Computed values

Compound & Case & Theory & Remark & Energy of segregation from the same kind of site in bulk Al$_{3}$Sc to the most stable site (negative if bound) [eV] \\
\hline
Ti substituted on the Sc site at the Al$_{3}$Sc (L1₂) Σ3 (112)[1$\bar{1}$0] symmetric tilt boundary & 0.61 solute atoms/nm² & RPBE & not checked against measurements & -0.41 \\